First-principles data

According to r²SCAN molecular dynamics, the recoil ejection of OH from the surface of trigonal α-quartz SiO<sub>2</sub> (0001), bare and siloxane-reconstructed, then loaded with HCl at 3.5 per square nanometre (individual trajectory after a 6.983 eV surface-normal kick toward the vacuum on OH as a whole, linked to the slab by 1 O–Si bond, its O located 0.72 Å below the uppermost atom, 1.44 nm² cell at 0 K) has a magnetic moment within the OH's atomic spheres (at 6.38 fs) of 0.00 μB, a magnetic moment within the OH's atomic spheres (at 14.39 fs) of 0.00 μB, a magnetic moment within the OH's atomic spheres (at 24.89 fs) of 0.51 μB, a magnetic moment within the OH's atomic spheres (at 41.39 fs) of 0.67 μB and a magnetic moment within the OH's atomic spheres (at 62.39 fs) of 0.70 μB.